* NiMgP$_2$O$_7$ (P$\bar{1}$): r2SCAN+U square root of the per-axis mean-square displacement (MSD) of Mg at 298 K 0.076 angstrom, square root of the per-axis mean-square displacement (MSD) of Ni at 298 K 0.076 angstrom, square root of the per-axis mean-square displacement (MSD) of P at 298 K 0.063 angstrom, square root of the per-axis mean-square displacement (MSD) of O at 298 K 0.087 angstrom
* IrMnTiSi (F$\bar{4}$3m), 300 K: r2SCAN κ$_L$ 18 W/mK, lattice thermal conductivity κ$_l$ in the absence of isotopic disorder 18 W/mK, lattice thermal conductivity κ$_L$ for 100 nm grains 11 W/mK, phonon thermal diffusivity D$_{ph}$ 6.1 mm²/s, constant-volume heat capacity 2.87 MJ/(m³ K), heat-capacity-weighted anharmonic linewidth (% of frequency) 0.48